{"formula": "ScPdH", "sg": "P4/nmm", "xc": "GGA-PBEsol", "volume per atom [Å3/atom]": 12}
{"formula": "cubic Li₃Al₃B₄O₁₂", "sg": "I-43d", "xc": "GGA-PBEsol", "high-frequency dielectric constant ε_∞": 2.31, "frequency of the lowest-lying optic mode at the zone centre [cm-1]": 76, "highest zone-centre vibrational frequency including the LO shift [cm-1]": 1389, "inverse effective dielectric constant (1/ε_∞ − 1/ε_0)": 0.223}
{"formula": "orthorhombic TiAlTlO₄", "sg": "Imm2", "xc": "r²SCAN", "volume per atom [Å3/atom]": 17}
{"formula": "monoclinic LuRb₂Si₄O₁₀F", "sg": "P2₁/m", "xc": "r²SCAN, quasi-harmonic to first order", "r2SCAN-calculated average linear thermal expansivity at T = 300 K [10⁻⁶/K]": 9.9, "linear thermal expansivity α averaged from 300 K to 1000 K using the r2SCAN meta-GGA [10⁻⁶/K]": 11.2, "average Grüneisen parameter at 300 K (r2SCAN)": 0.86, "r2SCAN thermal pressure coefficient at 300 K [MPa/K]": 1.61}
{"formula": "tetragonal NbSc₃H₈", "sg": "I4/mmm", "xc": "r²SCAN", "heat of formation [eV atom⁻¹]": -0.6}
{"formula": "tetragonal Ag₂Sc", "sg": "I4/mmm", "xc": "GGA-PBEsol", "heat of formation [eV atom⁻¹]": -0.3}
{"formula": "cubic ordered TlI₀.₇₅Br₀.₂₅", "sg": "Im-3m", "xc": "r²SCAN+rVV10", "electron effective mass m* [m_0]": 0.36}
{"formula": "tetragonal HgLi₂I₄", "sg": "P-4m2", "xc": "HSE", "volume per atom [Å3/atom]": 41}
{"formula": "LiNbO2", "sg": "P63/mmc", "xc": "r²SCAN+rVV10", "calculated Kane energy parameter of the lowest vertical band-to-band transition [eV]": 3.04}
{"formula": "tetragonal MoMg₂SrN₄", "sg": "I-42m", "xc": "r²SCAN with independent particles and HSE06's gap, where absorption reaches 1 per μm", "remark": "by direct transitions alone, 0.05 eV above the indirect gap", "optical absorption edge taken at α = 1 μm⁻¹ [eV]": 3.45}
{"formula": "monoclinic LiClO₂", "sg": "C2/m", "xc": "HSE", "calculated electronic band gap [eV]": 4.7}
{"formula": "tetragonal Zr₂GaGeTe₂", "sg": "P-4m2", "xc": "GGA-PBEsol", "line resistivity at 8 nm linewidth and 300 K (square cross-section) [μΩ-cm]": 47.7}